Relaxed structures from a DFT study of Pd on Mg's site in MgZnO2 (Pmc21)

They can include metastable forms and reference structures, such as a clean host or a free molecule. Learned potentials proposed many of the starting structures, and made any amorphous part.

A periodic cell (Mg15O32PdZn16, atomic moments summing to 1.9 μB), relaxed in r2SCAN with forces of up to 0.12 eV/Å left:
64
Lattice="-6.5291 5.614 5.1527 -6.5291 5.614 -5.1527 -6.5291 -5.614 5.1527" pbc="T T T"
Mg -9.789 4.662 -2.572
Mg -6.525 4.662 -2.57
O -8.156 3.753 -1.988
O -4.895 3.752 -1.988
O -9.811 6.523 -1.95
Mg -9.703 0.917 -0.036
Mg -6.526 0.94 -0.017
Mg -3.35 0.918 -0.036
Zn -8.152 3.743 0.006
Zn -4.901 3.744 0.006
Zn -11.395 3.771 -0.015
Mg -9.792 6.579 0.012
Zn -11.405 9.354 -0.014
Pd -13.056 1.116 0.116
O -11.15 1.95 0.648
O -8.116 1.861 0.582
O -4.936 1.862 0.582
O -13.056 4.675 0.591
O -9.771 4.716 0.596
O -6.527 4.705 0.608
O -11.43 7.475 0.587
O -13.055 10.23 0.612
Mg -9.792 -0.953 2.581
Mg -6.526 -0.959 2.574
Zn -14.725 1.873 2.606
Zn -11.384 1.874 2.606
Zn -8.154 1.861 2.567
Zn -4.9 1.861 2.567
Mg -13.055 4.65 2.567
Mg -9.789 4.649 2.557
Mg -6.526 4.649 2.588
Zn -14.676 7.488 2.57
Zn -11.435 7.486 2.57
O -8.159 -1.865 3.157
O -4.892 -1.864 3.158
O -13.054 0.935 3.156
O -9.769 0.908 3.203
O -6.526 0.909 3.182
O -8.163 3.746 3.157
O -4.889 3.747 3.157
O -14.687 3.76 3.17
O -11.422 3.761 3.17
O -16.307 6.523 3.154
O -13.056 6.52 3.166
O -9.803 6.522 3.155
Zn -8.188 -1.843 5.137
Mg -6.526 0.949 5.148
Mg -13.054 0.956 5.146
Zn -8.177 3.741 5.139
Mg -9.789 0.966 5.165
Zn -14.68 3.742 5.155
Zn -11.431 3.743 5.155
O -9.811 -0.898 5.749
O -14.683 1.864 5.732
O -11.426 1.866 5.732
O -8.151 1.861 5.739
O -8.432 -3.662 5.801
O -16.311 4.683 5.76
O -13.056 4.693 5.757
O -9.799 4.684 5.761
Mg -9.791 -0.965 7.71
Zn -14.708 1.871 7.724
Zn -11.404 1.873 7.725
O -13.055 0.933 8.253

A periodic cell (Mg15O32PdZn16, charge +2, atomic moments summing to 1.9 μB), relaxed in r2SCAN with forces of up to 0.14 eV/Å left:
64
Lattice="-6.5291 5.614 5.1527 -6.5291 5.614 -5.1527 -6.5291 -5.614 5.1527" pbc="T T T"
Mg -6.526 4.517 -2.637
Mg -9.784 4.664 -2.566
O -8.159 3.754 -1.971
O -4.893 3.753 -1.971
O -9.783 6.535 -1.945
Mg -9.723 0.928 -0.051
Mg -3.327 0.929 -0.051
Zn -11.429 3.853 -0.053
Zn -11.315 9.286 -0.065
Mg -6.526 0.971 -0.008
Zn -8.151 3.748 0.022
Zn -4.903 3.748 0.021
Mg -13.056 6.583 0.013
Mg -9.779 6.569 0.034
Pd -13.053 0.928 0.339
O -11.318 1.954 0.54
O -13.057 10.144 0.504
O -8.155 1.87 0.59
O -4.897 1.87 0.59
O -13.055 4.699 0.619
O -9.793 4.691 0.595
O -6.527 4.737 0.641
O -11.415 7.472 0.6
O -13.054 0.9 2.479
Mg -9.798 -0.95 2.587
Mg -6.526 -0.929 2.558
Zn -14.803 1.939 2.577
Zn -11.305 1.938 2.577
Zn -8.147 1.856 2.571
Zn -4.906 1.856 2.571
Mg -6.526 4.644 2.649
Mg -13.054 4.67 2.598
Mg -9.803 4.658 2.557
Zn -14.687 7.48 2.585
Zn -11.423 7.479 2.585
O -8.149 -1.852 3.141
O -4.903 -1.854 3.141
O -8.181 3.746 3.139
O -4.872 3.746 3.139
O -9.797 0.921 3.208
O -6.526 0.925 3.196
O -14.681 3.753 3.195
O -11.427 3.753 3.195
O -16.324 6.522 3.151
O -13.055 6.543 3.177
O -9.786 6.523 3.152
Zn -8.152 -1.76 5.1
Zn -8.269 3.672 5.087
Mg -13.055 0.964 5.242
Mg -9.802 0.954 5.187
Zn -14.678 3.762 5.192
Zn -11.433 3.761 5.192
O -8.26 -3.66 5.692
O -9.789 -0.924 5.748
O -13.055 4.716 5.748
O -14.662 1.861 5.775
O -11.448 1.86 5.776
O -8.167 1.858 5.753
O -16.333 4.704 5.765
O -9.778 4.705 5.764
Mg -9.778 -0.957 7.71
Zn -14.696 1.881 7.793
Zn -11.416 1.878 7.794
O -13.057 0.916 8.601

A periodic cell (Mg15O32PdZn16, charge +4), relaxed in r2SCAN with forces of up to 0.18 eV/Å left:
64
Lattice="-6.5291 5.614 5.1527 -6.5291 5.614 -5.1527 -6.5291 -5.614 5.1527" pbc="T T T"
Mg -9.796 4.656 -2.572
Mg -6.526 4.656 -2.514
O -8.155 3.755 -1.995
O -4.896 3.753 -1.996
O -9.802 6.54 -1.971
Mg -9.681 0.9 -0.043
Mg -3.369 0.9 -0.042
Mg -6.527 0.963 0.008
Zn -8.149 3.75 -0.011
Zn -4.905 3.748 -0.012
Zn -11.405 3.818 -0.027
Mg -13.057 6.563 0.009
Mg -9.803 6.57 0.015
Zn -11.35 9.316 -0.032
Pd -13.051 1.044 0.067
O -11.335 1.869 0.596
O -8.151 1.894 0.607
O -4.901 1.892 0.607
O -13.055 4.654 0.603
O -9.791 4.675 0.591
O -6.526 4.719 0.589
O -11.438 7.494 0.6
O -13.065 10.377 0.553
Mg -9.784 -0.96 2.581
Mg -6.527 -0.954 2.565
Zn -8.145 1.869 2.582
Zn -4.909 1.868 2.582
Mg -9.786 4.65 2.569
Mg -6.526 4.604 2.555
Mg -13.056 4.661 2.594
Zn -14.669 7.488 2.585
Zn -11.442 7.485 2.583
Zn -14.73 1.881 2.666
Zn -11.376 1.885 2.662
O -13.051 0.949 3.104
O -8.149 -1.885 3.181
O -4.903 -1.882 3.179
O -9.779 0.925 3.181
O -6.527 0.92 3.185
O -14.693 3.737 3.162
O -11.418 3.74 3.162
O -8.153 3.756 3.174
O -4.899 3.756 3.174
O -16.319 6.531 3.154
O -13.056 6.535 3.186
O -9.789 6.533 3.156
Zn -8.174 -1.806 5.129
Mg -13.055 0.966 5.106
Zn -14.676 3.748 5.15
Zn -11.439 3.747 5.149
Zn -8.239 3.7 5.12
Mg -9.777 0.951 5.167
O -9.789 -0.944 5.742
O -14.677 1.857 5.736
O -11.432 1.856 5.735
O -13.057 4.69 5.742
O -8.241 -3.756 5.757
O -8.146 1.88 5.754
O -16.32 4.68 5.756
O -9.796 4.679 5.756
Mg -9.795 -0.966 7.72
Zn -14.768 1.909 7.673
Zn -11.339 1.912 7.672
O -13.045 0.959 8.415

A periodic cell (Mg15O32PdZn16, charge -2), relaxed in r2SCAN with forces of up to 0.27 eV/Å left:
64
Lattice="-6.5291 5.614 5.1527 -6.5291 5.614 -5.1527 -6.5291 -5.614 5.1527" pbc="T T T"
Mg -9.762 4.675 -2.594
Mg -6.502 4.715 -2.507
O -8.149 3.758 -1.976
O -4.85 3.756 -1.962
O -9.755 6.536 -1.979
Mg -3.234 0.929 0.002
Mg -9.803 0.969 0.001
Mg -6.519 0.957 -0.033
Zn -8.153 3.726 0.008
Zn -4.847 3.728 0.018
Zn -11.428 3.752 0.016
Mg -9.74 6.547 -0.02
Zn -11.261 9.299 -0.05
O -8.137 1.838 0.573
O -4.895 1.833 0.567
O -11.292 1.965 0.649
O -6.507 4.574 0.626
O -9.752 4.707 0.607
O -13.028 4.803 0.578
O -11.354 7.426 0.575
O -12.879 9.904 0.721
Zn -4.84 1.851 2.54
Mg -16.281 4.679 2.546
Mg -13.045 4.688 2.537
Zn -14.666 7.516 2.537
Mg -9.784 -0.933 2.552
Mg -6.497 -0.93 2.557
Zn -14.573 1.819 2.569
Zn -11.493 1.847 2.562
Zn -8.163 1.867 2.554
Mg -6.509 4.632 2.621
Mg -9.78 4.657 2.57
Zn -11.399 7.512 2.553
O -8.14 -1.81 3.129
O -4.834 3.736 3.127
O -14.654 3.766 3.143
O -11.433 3.779 3.13
O -4.874 -1.818 3.177
O -9.78 0.925 3.159
O -6.503 0.947 3.16
O -8.162 3.732 3.165
O -16.273 6.544 3.184
O -9.805 6.53 3.178
O -13.04 6.556 3.153
O -13 0.928 3.451
Zn -8.141 -1.684 5.103
Mg -9.791 1.025 5.112
Mg -6.504 1.05 5.128
Zn -14.655 3.733 5.122
Zn -11.476 3.731 5.104
Zn -8.174 3.863 5.177
Mg -13.034 0.933 5.487
Pd -7.112 -5.023 5.566
O -9.813 -0.816 5.745
O -11.357 1.92 5.748
O -8.16 1.903 5.711
O -16.257 4.715 5.743
O -13.064 4.72 5.747
O -8.427 -3.421 5.779
O -14.733 1.908 5.754
O -9.911 4.672 5.763
O -13.022 0.931 7.775
Zn -14.69 1.88 7.798
Zn -11.373 1.908 7.766

A periodic cell (Mg15O32PdZn16, charge -1, atomic moments summing to 0.9 μB), relaxed in r2SCAN with forces of up to 0.21 eV/Å left:
64
Lattice="-6.5291 5.614 5.1527 -6.5291 5.614 -5.1527 -6.5291 -5.614 5.1527" pbc="T T T"
Mg -9.761 4.669 -2.586
Mg -6.485 4.684 -2.487
O -4.838 3.746 -1.966
O -8.146 3.751 -1.996
O -9.76 6.531 -1.986
Zn -11.265 9.269 -0.05
Mg -9.861 0.959 0.013
Mg -6.553 0.968 -0.019
Mg -3.269 1 -0.013
Zn -11.453 3.719 0.019
Zn -8.162 3.722 -0.009
Zn -4.861 3.737 0.012
Mg -9.75 6.528 -0.02
Mg -13.029 6.618 -0.019
Pd -13.451 0.694 0.371
O -8.195 1.841 0.579
O -4.923 1.849 0.574
O -11.469 1.873 0.64
O -6.524 4.596 0.588
O -9.783 4.668 0.6
O -13.034 4.763 0.592
O -11.364 7.411 0.579
O -12.898 9.941 0.704
Zn -4.855 1.852 2.549
Mg -9.779 -0.933 2.554
Mg -6.491 -0.934 2.56
Zn -14.611 1.871 2.624
Zn -11.49 1.863 2.62
Zn -8.159 1.869 2.56
Mg -6.497 4.63 2.576
Mg -16.289 4.687 2.556
Mg -13.032 4.691 2.556
Mg -9.761 4.67 2.568
Zn -14.678 7.487 2.561
Zn -11.402 7.499 2.557
O -8.136 -1.803 3.141
O -9.794 0.936 3.149
O -4.841 3.736 3.131
O -11.405 3.784 3.141
O -4.867 -1.829 3.178
O -6.511 0.941 3.163
O -8.141 3.745 3.172
O -14.654 3.795 3.158
O -16.302 6.55 3.198
O -9.778 6.542 3.178
O -13.039 6.557 3.168
O -13.038 0.922 3.402
Zn -8.156 -1.698 5.115
Mg -9.794 1.011 5.111
Zn -14.645 3.762 5.135
Zn -11.391 3.788 5.122
Zn -8.124 3.758 5.163
Mg -13.036 0.959 5.448
O -9.821 -0.827 5.749
O -14.74 1.915 5.728
O -8.152 1.857 5.727
O -11.35 1.953 5.726
O -16.277 4.708 5.746
O -13.02 4.722 5.748
O -9.751 4.735 5.748
O -8.385 -3.455 5.806
Zn -11.384 1.903 7.745
O -13.034 0.93 7.777
Zn -14.686 1.911 7.759

A periodic cell (Mg15O32PdZn16, charge +1, atomic moments summing to 2.8 μB), relaxed in r2SCAN with forces of up to 0.10 eV/Å left:
64
Lattice="-6.5291 5.614 5.1527 -6.5291 5.614 -5.1527 -6.5291 -5.614 5.1527" pbc="T T T"
Mg -9.792 4.662 -2.575
Mg -6.525 4.635 -2.527
O -8.168 3.747 -1.989
O -4.883 3.746 -1.988
O -9.798 6.531 -1.97
Pd -13.055 0.948 0.027
Mg -9.747 0.942 -0.015
Mg -3.305 0.942 -0.015
Mg -6.526 0.96 -0.002
Zn -8.159 3.745 -0.002
Zn -4.893 3.745 -0.002
Zn -11.416 3.816 -0.013
Mg -13.055 6.577 0.002
Mg -9.789 6.567 0
Zn -11.366 9.316 -0.023
O -11.342 1.927 0.627
O -8.151 1.87 0.592
O -4.901 1.87 0.592
O -13.054 4.7 0.608
O -9.782 4.7 0.604
O -6.526 4.702 0.585
O -11.418 7.467 0.594
O -13.056 10.196 0.622
Mg -6.526 4.622 2.546
Mg -9.789 -0.952 2.578
Mg -6.526 -0.945 2.57
Zn -14.704 1.876 2.647
Zn -11.407 1.877 2.646
Zn -8.154 1.865 2.575
Zn -4.901 1.865 2.575
Mg -13.055 4.666 2.583
Mg -9.789 4.661 2.57
Zn -14.685 7.479 2.581
Zn -11.427 7.479 2.581
O -8.153 -1.86 3.167
O -4.898 -1.86 3.166
O -13.055 0.914 3.152
O -9.784 0.917 3.182
O -6.527 0.921 3.185
O -14.689 3.759 3.166
O -11.421 3.76 3.166
O -8.158 3.755 3.161
O -4.894 3.755 3.161
O -16.33 6.533 3.177
O -13.055 6.536 3.181
O -9.781 6.533 3.177
Zn -8.162 -1.799 5.14
Mg -13.055 0.957 5.138
Zn -8.218 3.702 5.128
Mg -9.792 0.952 5.153
Zn -14.681 3.757 5.154
Zn -11.431 3.756 5.154
O -14.684 1.867 5.721
O -11.425 1.867 5.721
O -8.163 1.853 5.746
O -8.239 -3.687 5.781
O -9.797 -0.915 5.756
O -16.325 4.699 5.758
O -13.056 4.702 5.755
O -9.787 4.7 5.757
Mg -9.791 -0.954 7.723
Zn -14.733 1.902 7.692
Zn -11.378 1.902 7.691
O -13.055 0.929 8.24

A periodic cell (Mg15O32PdZn16, charge +3, atomic moments summing to 0.9 μB), relaxed in r2SCAN with forces of up to 0.11 eV/Å left:
64
Lattice="-6.5291 5.614 5.1527 -6.5291 5.614 -5.1527 -6.5291 -5.614 5.1527" pbc="T T T"
Mg -6.526 4.504 -2.63
Mg -9.784 4.661 -2.569
O -8.162 3.75 -1.97
O -4.889 3.749 -1.97
O -9.78 6.537 -1.953
Mg -9.735 0.931 -0.05
Mg -3.318 0.931 -0.05
Zn -11.442 3.869 -0.056
Zn -11.289 9.274 -0.073
Mg -6.527 0.977 -0.004
Zn -8.152 3.749 0.017
Zn -4.902 3.749 0.017
Mg -13.055 6.6 0.011
Mg -9.779 6.569 0.031
Pd -13.055 0.896 0.338
O -11.384 1.962 0.526
O -13.052 10.145 0.486
O -8.169 1.878 0.594
O -4.884 1.878 0.593
O -13.056 4.714 0.621
O -9.804 4.679 0.593
O -6.527 4.728 0.638
O -11.413 7.476 0.606
O -13.057 0.886 2.455
Mg -9.797 -0.952 2.584
Mg -6.526 -0.927 2.551
Zn -14.795 1.937 2.59
Zn -11.319 1.935 2.593
Zn -8.15 1.854 2.571
Zn -4.904 1.854 2.571
Mg -6.526 4.627 2.648
Mg -13.055 4.677 2.609
Mg -9.805 4.656 2.563
Zn -14.691 7.479 2.59
Zn -11.42 7.479 2.59
O -8.146 -1.853 3.147
O -4.907 -1.854 3.148
O -8.182 3.741 3.14
O -4.869 3.741 3.14
O -9.802 0.924 3.2
O -6.526 0.931 3.192
O -14.68 3.749 3.193
O -11.43 3.749 3.192
O -16.328 6.525 3.154
O -9.781 6.525 3.155
O -13.055 6.553 3.18
Zn -8.142 -1.743 5.096
Zn -8.287 3.662 5.08
Mg -9.802 0.956 5.184
Zn -14.674 3.763 5.19
Zn -11.435 3.762 5.19
Mg -13.056 0.967 5.274
O -8.197 -3.65 5.677
O -9.78 -0.933 5.746
O -13.054 4.719 5.744
O -14.667 1.863 5.781
O -11.444 1.862 5.781
O -8.167 1.863 5.758
O -16.333 4.709 5.762
O -9.776 4.708 5.761
Mg -9.776 -0.958 7.715
Zn -14.697 1.884 7.792
Zn -11.412 1.883 7.792
O -13.055 0.901 8.606

A periodic cell (Mg15O32PdZn16, charge +3, atomic moments summing to 2.8 μB), relaxed in r2SCAN with forces of up to 0.14 eV/Å left:
64
Lattice="-6.5291 5.614 5.1527 -6.5291 5.614 -5.1527 -6.5291 -5.614 5.1527" pbc="T T T"
Mg -6.527 4.522 -2.626
Mg -9.785 4.663 -2.568
O -8.16 3.746 -1.966
O -4.892 3.746 -1.967
O -9.791 6.534 -1.946
Zn -11.432 3.847 -0.056
Zn -11.321 9.287 -0.069
Mg -9.727 0.929 -0.047
Mg -3.324 0.93 -0.048
Mg -6.526 0.972 0.002
Zn -8.152 3.746 0.02
Zn -4.902 3.747 0.019
Mg -13.056 6.586 0.015
Mg -9.778 6.568 0.033
Pd -13.057 0.929 0.343
O -11.324 1.951 0.547
O -13.056 10.148 0.514
O -8.157 1.875 0.594
O -4.895 1.876 0.593
O -13.055 4.698 0.617
O -9.795 4.683 0.595
O -6.527 4.741 0.618
O -11.414 7.478 0.607
O -13.054 0.905 2.514
Mg -9.796 -0.951 2.584
Mg -6.525 -0.929 2.559
Zn -14.811 1.941 2.581
Zn -11.295 1.941 2.579
Zn -8.147 1.858 2.57
Zn -4.904 1.858 2.57
Mg -13.054 4.663 2.602
Mg -9.802 4.653 2.562
Mg -6.527 4.653 2.635
Zn -14.688 7.483 2.585
Zn -11.423 7.483 2.584
O -8.148 -1.857 3.143
O -4.903 -1.858 3.144
O -8.174 3.746 3.138
O -4.879 3.746 3.138
O -16.32 6.527 3.148
O -9.79 6.528 3.147
O -9.788 0.918 3.208
O -6.525 0.932 3.195
O -14.683 3.753 3.2
O -11.426 3.752 3.2
O -13.055 6.55 3.179
Zn -8.149 -1.763 5.096
Zn -8.265 3.672 5.083
Mg -13.055 0.971 5.179
Mg -9.804 0.956 5.187
Zn -14.678 3.755 5.193
Zn -11.433 3.755 5.194
O -8.256 -3.66 5.699
O -9.788 -0.931 5.747
O -13.056 4.711 5.746
O -14.657 1.857 5.775
O -11.454 1.858 5.777
O -8.167 1.863 5.761
O -16.332 4.697 5.758
O -9.78 4.699 5.76
Mg -9.778 -0.961 7.715
Zn -14.694 1.881 7.784
Zn -11.417 1.879 7.786
O -13.057 0.923 8.609

A periodic cell (Mg15O32PdZn16, atomic moments summing to 1.9 μB), relaxed in r2SCAN with forces of up to 0.12 eV/Å left:
64
Lattice="-6.5291 5.614 5.1527 -6.5291 5.614 -5.1527 -6.5291 -5.614 5.1527" pbc="T T T"
Mg -9.784 4.647 -2.554
Mg -6.503 4.597 -2.516
O -8.163 3.736 -1.958
O -4.864 3.727 -1.928
O -9.791 6.513 -1.945
Mg -9.811 0.93 0.017
Mg -6.555 0.95 0.011
Mg -3.315 0.973 0.015
Zn -8.159 3.723 0.03
Zn -11.438 3.754 0.013
Mg -9.766 6.525 0.024
Mg -13.052 6.585 0.027
Zn -11.31 9.262 -0.013
Zn -4.888 3.746 0.056
Pd -13.211 0.835 0.152
O -8.182 1.843 0.61
O -11.391 1.896 0.639
O -4.943 1.858 0.614
O -13.05 4.716 0.627
O -9.787 4.665 0.631
O -6.538 4.691 0.628
O -11.385 7.405 0.618
O -12.966 9.998 0.681
Mg -9.797 -0.951 2.602
Mg -6.521 -0.948 2.596
Zn -4.891 1.847 2.593
Zn -14.713 1.89 2.616
Zn -11.441 1.869 2.617
Zn -8.167 1.857 2.593
Mg -9.789 4.648 2.598
Mg -6.516 4.628 2.604
Mg -16.31 4.662 2.589
Mg -13.052 4.661 2.597
Zn -14.7 7.471 2.596
Zn -11.423 7.475 2.596
O -4.894 -1.862 3.18
O -8.156 -1.846 3.168
O -13.079 0.889 3.177
O -9.806 0.922 3.201
O -6.532 0.922 3.208
O -8.158 3.74 3.186
O -4.871 3.732 3.167
O -14.68 3.769 3.209
O -11.425 3.752 3.196
O -16.332 6.529 3.206
O -13.061 6.533 3.196
O -9.792 6.518 3.205
Zn -8.178 -1.747 5.146
Mg -13.061 0.947 5.171
Mg -9.82 0.982 5.171
Zn -14.666 3.742 5.191
Zn -8.164 3.713 5.165
Zn -11.417 3.759 5.183
O -8.367 -3.546 5.809
O -9.826 -0.862 5.783
O -8.178 1.838 5.764
O -14.687 1.855 5.762
O -11.446 1.88 5.767
O -16.302 4.684 5.787
O -13.043 4.703 5.783
O -9.764 4.709 5.775
Zn -14.713 1.882 7.757
Zn -11.431 1.865 7.768
O -13.076 0.907 8.285

A periodic cell (Mg15O32PdZn16, charge -1, atomic moments summing to 1 μB), relaxed in r2SCAN with forces of up to 0.15 eV/Å left:
64
Lattice="-6.5291 5.614 5.1527 -6.5291 5.614 -5.1527 -6.5291 -5.614 5.1527" pbc="T T T"
Mg -6.54 4.735 -2.559
O -8.175 3.776 -2.01
O -4.908 3.774 -2.005
O -9.815 6.539 -1.927
Mg -9.822 0.96 0.006
Mg -6.53 0.957 -0.005
Mg -3.242 0.965 -0.01
Zn -11.443 3.734 0.019
Zn -8.203 3.726 -0.027
Zn -4.88 3.738 -0.021
Mg -9.82 6.589 0.023
Zn -11.46 9.412 0.006
O -8.159 1.847 0.571
O -4.897 1.855 0.574
O -6.542 4.599 0.552
O -13.066 4.743 0.59
O -9.788 4.725 0.601
O -11.448 7.506 0.577
O -13.084 10.277 0.638
O -11.311 1.95 0.67
Zn -8.192 1.855 2.55
Mg -6.533 4.567 2.518
Mg -6.537 -0.95 2.591
Mg -9.802 -0.947 2.577
Mg -3.269 -0.918 2.575
Zn -11.483 1.871 2.585
Zn -4.882 1.861 2.56
Mg -13.069 4.685 2.562
Mg -9.808 4.658 2.563
Zn -14.673 7.512 2.56
Zn -11.459 7.515 2.557
Zn -14.66 1.884 2.75
O -8.183 3.735 3.149
O -8.171 -1.867 3.179
O -4.894 -1.828 3.169
O -9.798 0.913 3.175
O -6.537 0.932 3.161
O -4.891 3.739 3.162
O -14.695 3.814 3.195
O -11.447 3.79 3.161
O -16.289 6.546 3.182
O -13.063 6.549 3.179
O -9.842 6.545 3.153
O -13.052 0.935 3.341
Pd -6.922 -4.554 4.696
Mg -9.778 0.973 5.127
Mg -6.538 0.993 5.129
Zn -11.44 3.773 5.133
Zn -8.175 3.798 5.15
Zn -8.15 -1.869 5.184
Zn -14.702 3.779 5.167
Mg -13.034 0.939 5.354
O -14.727 1.897 5.725
O -11.361 1.916 5.701
O -8.162 1.887 5.727
O -9.806 -0.89 5.751
O -16.335 4.704 5.766
O -13.067 4.71 5.778
O -9.819 4.72 5.761
O -8.33 -3.637 5.985
Mg -9.804 -0.939 7.723
Zn -14.723 1.861 7.707
Zn -11.317 1.935 7.696
O -12.947 0.877 7.769

A periodic cell (Mg15O32PdZn16, charge -1, atomic moments summing to 1 μB), relaxed in r2SCAN with forces of up to 0.11 eV/Å left:
64
Lattice="-6.5291 5.614 5.1527 -6.5291 5.614 -5.1527 -6.5291 -5.614 5.1527" pbc="T T T"
Mg -9.775 4.676 -2.576
Mg -6.538 4.683 -2.513
O -8.185 3.739 -1.963
O -4.888 3.741 -1.967
O -9.782 6.533 -1.968
Mg -9.851 0.959 0.04
Mg -6.533 0.957 0.019
Mg -3.212 0.954 0.034
Zn -11.456 3.743 0.025
Zn -8.207 3.714 0.011
Zn -4.865 3.712 0.007
Mg -9.808 6.567 -0.008
Zn -11.462 9.382 0.036
O -8.183 1.831 0.607
O -4.882 1.829 0.603
O -6.535 4.562 0.573
O -13.063 4.739 0.613
O -9.801 4.708 0.626
O -11.423 7.457 0.599
O -13.075 10.132 0.719
O -11.366 1.944 0.773
Mg -6.543 4.538 2.544
Mg -9.824 -0.938 2.578
Mg -6.536 -0.944 2.601
Zn -8.199 1.839 2.591
Zn -4.878 1.853 2.586
Mg -16.332 4.663 2.6
Mg -13.063 4.682 2.581
Mg -9.802 4.663 2.597
Zn -14.696 7.485 2.584
Zn -11.436 7.487 2.579
Zn -14.621 1.866 2.658
Zn -11.503 1.862 2.712
O -8.188 -1.819 3.176
O -4.881 -1.817 3.174
O -9.816 0.911 3.21
O -6.534 0.933 3.187
O -8.19 3.719 3.179
O -4.89 3.729 3.182
O -14.687 3.786 3.18
O -11.443 3.789 3.196
O -16.34 6.543 3.212
O -13.066 6.546 3.202
O -9.8 6.54 3.211
O -13.073 0.898 3.381
Pd -6.448 -4.356 4.648
Zn -8.146 -1.867 5.177
Mg -9.799 0.945 5.166
Mg -6.537 0.986 5.16
Zn -14.703 3.775 5.156
Zn -11.435 3.773 5.171
Zn -8.151 3.755 5.183
Mg -13.076 0.92 5.409
O -14.76 1.91 5.718
O -11.385 1.902 5.733
O -9.801 -0.914 5.785
O -8.182 1.839 5.758
O -16.336 4.704 5.768
O -13.069 4.706 5.788
O -9.796 4.699 5.768
O -8.198 -3.683 5.864
O -13.105 0.855 7.694
Zn -14.774 1.934 7.708
Zn -11.395 1.92 7.721

A periodic cell (Mg15O32PdZn16, charge -2), relaxed in r2SCAN with forces of up to 0.20 eV/Å left:
64
Lattice="-6.5291 5.614 5.1527 -6.5291 5.614 -5.1527 -6.5291 -5.614 5.1527" pbc="T T T"
O -6.535 4.49 -4.115
Mg -9.771 4.676 -2.566
Mg -6.534 4.699 -2.231
O -9.771 6.526 -1.952
O -8.214 3.742 -1.876
O -4.855 3.739 -1.876
Mg -9.857 0.961 0.007
Mg -6.535 0.954 -0.022
Mg -3.213 0.959 0.007
Zn -11.452 3.782 0.032
Mg -9.815 6.626 -0.001
Zn -11.513 9.503 -0.037
Zn -8.235 3.716 0.095
Zn -4.836 3.717 0.096
O -8.167 1.813 0.579
O -4.902 1.813 0.581
O -6.537 4.632 0.565
O -13.063 4.795 0.601
O -9.804 4.777 0.631
O -11.435 7.554 0.563
O -11.287 2.014 0.694
Zn -14.682 7.541 2.548
Zn -11.445 7.537 2.548
Mg -9.829 -0.938 2.587
Mg -6.536 -0.942 2.59
Zn -8.207 1.819 2.557
Zn -4.863 1.819 2.559
Zn -14.622 1.871 2.594
Zn -11.504 1.868 2.594
Mg -6.535 4.611 2.566
Mg -16.309 4.675 2.584
Mg -13.065 4.698 2.563
Mg -9.82 4.675 2.586
O -8.212 3.692 3.086
O -4.858 3.692 3.087
O -8.178 -1.806 3.185
O -4.892 -1.806 3.184
O -9.826 0.912 3.201
O -6.535 0.928 3.177
O -14.675 3.801 3.186
O -11.455 3.798 3.183
O -16.29 6.552 3.184
O -13.065 6.567 3.164
O -9.838 6.551 3.185
O -13.064 0.983 3.414
Mg -6.536 1.041 5.143
Zn -8.089 3.89 5.116
Zn -8.142 -1.835 5.184
Mg -9.785 1.01 5.152
Zn -14.709 3.786 5.157
Zn -11.425 3.785 5.154
Mg -13.064 1 5.435
O -8.166 1.94 5.717
O -8.313 -3.602 5.848
O -9.792 -0.84 5.782
O -14.763 1.938 5.754
O -11.365 1.938 5.752
O -16.334 4.712 5.774
O -13.066 4.716 5.777
O -9.799 4.71 5.774
O -13.065 1.003 7.771
Zn -14.769 1.93 7.768
Zn -11.359 1.929 7.765
Pd -13.061 0.363 9.851

A periodic cell (Mg15O32PdZn16, atomic moments summing to 1.9 μB), relaxed in r2SCAN with forces of up to 0.12 eV/Å left:
64
Lattice="-6.5291 5.614 5.1527 -6.5291 5.614 -5.1527 -6.5291 -5.614 5.1527" pbc="T T T"
Mg -6.523 4.586 -2.529
O -8.183 3.738 -1.97
O -4.866 3.737 -1.967
O -9.775 6.54 -1.983
Mg -9.798 0.972 -0.01
Mg -6.529 0.967 -0.014
Mg -3.261 0.976 -0.01
Zn -8.165 3.743 0.011
Zn -4.886 3.744 0.014
Zn -11.432 3.828 -0.024
Mg -13.054 6.611 0.006
Mg -9.754 6.563 -0.011
Zn -11.341 9.287 -0.031
Pd -13.071 0.79 0.136
O -8.159 1.861 0.586
O -4.9 1.861 0.585
O -11.352 1.995 0.611
O -13.054 4.745 0.604
O -9.775 4.711 0.603
O -6.526 4.697 0.594
O -11.379 7.426 0.59
O -13.041 9.933 0.675
Mg -9.796 -0.945 2.571
Mg -6.525 -0.928 2.566
Mg -3.256 -0.947 2.57
Zn -14.681 1.898 2.585
Zn -11.433 1.894 2.586
Zn -8.166 1.864 2.568
Zn -4.888 1.861 2.566
Mg -6.524 4.638 2.57
Mg -13.055 4.68 2.572
Mg -9.793 4.671 2.568
Zn -14.699 7.48 2.572
Zn -11.414 7.48 2.572
O -8.154 -1.836 3.142
O -4.897 -1.838 3.144
O -13.057 0.887 3.144
O -4.88 3.747 3.147
O -9.807 0.927 3.17
O -6.527 0.939 3.185
O -8.168 3.75 3.15
O -14.682 3.776 3.176
O -11.426 3.774 3.174
O -16.336 6.539 3.18
O -13.056 6.55 3.173
O -9.775 6.54 3.179
Zn -8.152 -1.775 5.125
Mg -13.055 0.955 5.138
Mg -9.824 0.958 5.142
Zn -8.222 3.687 5.126
Zn -14.678 3.763 5.162
Zn -11.43 3.764 5.159
O -8.197 1.822 5.741
O -14.671 1.878 5.734
O -11.44 1.88 5.734
O -8.247 -3.601 5.765
O -9.809 -0.893 5.755
O -16.323 4.713 5.753
O -13.054 4.718 5.753
O -9.782 4.715 5.751
Mg -9.786 -0.942 7.719
Zn -14.686 1.89 7.733
Zn -11.424 1.888 7.732
O -13.055 0.913 8.266
